DFT results

r²SCAN predicts that ordered Mg0.75Cd0.25 (1 1 1) (Pm-3m) (d_slab = 5.0 Å) has a work function φ of 3.9 eV.